Calculated properties

r2SCAN+rVV10 gives a surface Zn atom (bonded to 3 O, and to N of the adsorbate; 1.0 Å below the adsorbate-free surface's top heavy atom) beside the adsorbed product of the step O-H* + Ta(NMe2)5 → O-Ta(NMe2)4* + HNMe2 on hydroxylated w-ZnO(0001) with a bridging OH coverage of 5.6 nm⁻² (coverage = 0.92/nm2) (remark: the slab has an unscreened polarization field; the product may have lower forms) a shortest bond length Zn-O of 1.96 Å, a longest bond length Zn-O of 2.09 Å and a bond length Zn-N (to the adsorbate) of 2.01 Å.